Calculated properties

KAgF6 (R-3m), (11-20) surface, 7.7 Å film
functional: SevenNet-l3i5+D3(BJ) (machine-learned potential)
surface energy: 0.16 J/m²

C3N (Cmmm, no. 65), S_N center, S doping level: 25%
functional: r2SCAN+D3(BJ)
lattice constant a: 4.257 Å
lattice constant b: 7.363 Å
lattice constant c: 6.251 Å
mean distance from the doped site to its nearest neighbour: 1.490 Å
change in volume per atom: -2.228 %